Cu2SrO2 (I41/amd, #141), Zn_Cu, on 1 of 12 sublattice sites by optPBE-vdW (remark: doubtful: it includes the strain energy of another functional's geometry) -> substitution energy 0.7 eV
Co5Fe2Ge (Pbam, #55), Si_Ge, on 1 of 4 sublattice sites by SevenNet-0 (machine-learned potential) -> substitution energy -0.7 eV
IrTiZr (C2/m, #12), Hf_Zr, on 1 of 12 sublattice sites by MACE-MPA-0 (machine-learned potential) -> substitution energy -0.1 eV
Hf2PdSb3 (P-4m2), Zn substituting for Pd, 1 in 4 by GGA-PBEsol -> substitution energy 0.4 eV
RhNb4Ti4 (I4/mmm, #139), Ta_Nb, on 1 of 12 sublattice sites by HSE -> substitution energy 0.1 eV
ZrS (P4/nmm), Au substituting for Zr, 1 in 16 by MACE-MPA-0 (machine-learned potential) -> substitution energy 2.4 eV
CoFe2Ge (F-43m, #216), Cd_Ge, on 1 of 8 sublattice sites by r²SCAN (remark: doubtful: it includes the strain energy of another functional's geometry) -> substitution energy 2.0 eV
InPd3Ti2 (P-3m1, #164), Zr_Ti (next to 3 In, 8 Pd and 3 Ti), on 1 of 12 sublattice sites by r²SCAN -> substitution energy -0.3 eV
GeSb2Se2Te2 (Cm, #8), S_Te (next to 3 Ge and 3 Sb), on 1 of 12 sublattice sites by LDA (remark: doubtful: it includes the strain energy of another functional's geometry) -> substitution energy -0.2 eV
Ga2Al4As5Sb (R3), Si substituting for Ga (next to 4 As), 1 in 8 by PET-MAD-S 1.6+D3(BJ) (machine-learned potential) -> substitution energy 0.8 eV
Zn2SrK2S4 (C2/m, #12), Sb_S (3-fold site), on 1 of 24 sublattice sites by r²SCAN -> substitution energy 2.9 eV
GaZnAu6Ba2 (R-3m, #166), Si_Ga, on 1 of 4 sublattice sites by GGA-PBEsol -> substitution energy -0.1 eV
Mn2Sr2OSe2F2 (I4/mmm, #139), As_Se, on 1 of 8 sublattice sites by r2SCAN+rVV10 (remark: doubtful: it includes the strain energy of another functional's geometry) -> substitution energy 1.8 eV
Ga2Sc5Te (Fmmm, #69), Si_Ga, on 1 of 8 sublattice sites by SevenNet-0 (machine-learned potential) -> substitution energy -0.5 eV
zircon-type VLuO4, W_Lu, on 1 of 6 sublattice sites by r2SCAN+D3(BJ)-ATM -> substitution energy 7.7 eV
beta1-AlCu3 (Fm-3m, #225), Pt_Al, on 1 of 8 sublattice sites by r²SCAN (remark: doubtful) -> substitution energy 0.4 eV
GaV2C MAX phase, Ru_V, on 1 of 16 sublattice sites by GGA-PBEsol -> substitution energy 1.4 eV
AlGaNP (Cm, #8), Te_P (site 2 of 3), on 1 of 9 sublattice sites by SOGGA11 (remark: doubtful: it includes the strain energy of another functional's geometry) -> substitution energy 2.0 eV
Mg2C3 (Pnnm), Pb substituting for Mg, 1 in 16 by r2SCAN+rVV10 -> substitution energy 3.6 eV
Sb2S2Se (C2/m, #12), Cl_S (3-fold site), on 1 of 12 sublattice sites by r2SCAN+D3(BJ) (remark: doubtful) -> substitution energy 0.2 eV
chalcopyrite AlAgTe2, W_Ag, on 1 of 8 sublattice sites by HSE (remark: doubtful: it includes the strain energy of another functional's geometry) -> substitution energy 5.4 eV
AlAgS2 (P3m1, #156), Sn_Al, on 1 of 9 sublattice sites by WC (remark: doubtful: it includes the strain energy of another functional's geometry) -> substitution energy 2.4 eV
Ga2CuLaMg (I-4m2, #119), Au_Mg, on 1 of 5 sublattice sites by PET-OMat-S (machine-learned potential) -> substitution energy -0.7 eV
Cr2NiB2 (P4/mbm), N substituting for B, 1 in 16 by GGA-PBEsol -> substitution energy 1.8 eV